compound; case; method; remark; vacancy exchange barrier with a neighboring Cu vacancy [eV]
Re at an Cu site in a-Cu50Zr50; site average; r2SCAN; "not checked against measurements; a learned potential made the glass; some hops end in hardly any well; only 1 site gave a value; sites were chosen for an easy hop of the host's atom"; 0.55